First-principles data

r²SCAN run on fcc calcium metal, +3% uniaxial strain along [111], other dimensions held finished: ρ(300 K) = 6 μΩ cm; vs observed: unstrained Ca (Fm-3m): resistivity 3.42 μΩ cm (under normal conditions)
N12 run on indium gallium nitride (InGaN2) (space group No. 166), +0.8% biaxial strain in the (10-10) plane finished: mean atomic volume = 11 Å³/atom
DD-RSH-CAM run on Mg2SeTe (space group No. 166) finished: calculated min. direct gap = 2.113 eV
PBEsol run on TiSnPtSe6 (space group Cm) finished: calculated min. direct gap = 0.406 eV
PBEsol+SOC run on Hf2CSi (space group No. 194) finished: DOS within ~0.2 eV of EF = 0.329 states/eV per atom
GW (G0W0@r2SCAN) run on yttrium gallium aluminum nitride (Y2Ga2AlN5) (space group No. 166), on the lattice of Y2Sc2AlN5 finished: calculated band gap Eg = 1.7 eV
HSE06 run on MgAgAl4 (space group C2/m), +2.4% biaxial strain in the (001) plane (remark: without LO-TO splitting) finished: highest Γ-point phonon frequency = 315 cm^-1
r²SCAN run on zirconium hafnium niobium nitride (ZrHfNbN3) (space group No. 156), -2.25% biaxial strain in the (0001) plane (remark: without LO-TO splitting) finished: highest Γ-point phonon frequency = 554 cm^-1
HSE06 run on HgBaSbH (space group No. 129), on the lattice of BaHgAsH (remark: doubtful: it relaxed to a cell whose proportions differ from the given one's by over 8%) finished: DOS within ~0.2 eV of EF = 0.072 states/eV per atom
PBEsol run on intermetallic TaPd5 (space group No. 65), +2.4% biaxial strain in the (010) plane finished: DOS within ~0.2 eV of EF = 0.536 states/eV per atom, strain energy Es = 12.82 meV atom⁻¹, average in-plane stress (σxx + σyy)/2 (tensile > 0) = 5.539 GPa
LDA run on iron aluminum hydride (FeAlH6) (space group No. 148) finished: DOS within ~0.2 eV of EF = 0.546 states/eV per atom, spin polarization near the Fermi level = -100 %, maximum local spin moment = 0.817 Bohr magnetons
HSE06+D3 run on HgPO2I (space group No. 11) finished: ω_max(Γ) of the simulation cell = 934.6 cm^-1
HSE06 run on Sn2Si2CGe3 (space group No. 38), at 2 GPa finished: calculated band gap Eg = 0.0 eV
LDA run on intermetallic CdRhPdZn (space group No. 216), on the lattice of MgRhPdZn finished: DOS within ~0.2 eV of EF = 0.203 states/eV per atom, Fermi-surface average of vF = 8.429 10⁵ m/s
HSE06 run on Hg5Se4Te (space group R3m), -1.2% uniaxial strain along [0001] finished: calculated band gap Eg = 0.0 eV
PBEsol run on K2Rb4OTe2 (space group No. 139) finished: orientationally averaged electronic relative permittivity εr,∞ = 4.389, directionally averaged long-wavelength refractive index = 2.095